AM05 run on LaCoNb2O7Br in P4/mmm, +0.75% (001) biaxial strain finished: total magnetic moment per atom = 0.25 μB per atom
DFT (PBEsol) run on NiCu10Al3 in P3m1, at 16 gigapascals finished: volume per atom = 11.0 A^3/atom
DFT (PBEsol) run on Ta2CrRu in P4/mmm finished: volume per atom = 14.9 A^3/atom
SevenNet-l3i5 (machine-learned potential) run on Y3Mn2In3 in P-62m (remark: doubtful: it relaxed to a cell whose proportions differ from the given one's by over 8%) finished: bulk elastic modulus = 55 GPa
DFT (PBEsol) run on Y4PSb3 in Cmmm finished: density of electronic states g(E) within roughly 0.2 eV on either side of the Fermi level = 0.157 states/eV per atom
DFT (PBEsol) run on MgMnCuPt in F-43m (remark: not the ground state; without LO-TO splitting) finished: highest-frequency Γ mode without LO–TO splitting = 305 cm-1
r2SCAN meta-GGA run on Y2C3N6 in C2/m, -1.2% biaxial strain in the (001) plane finished: distance from C to its farthest first-shell neighbor = 1.242 angstrom, strain along the (001) plane normal = 0.435 %
revTPSS run on LuFeZn4 in F-43m finished: total magnetic moment per atom = 0.17 μB per atom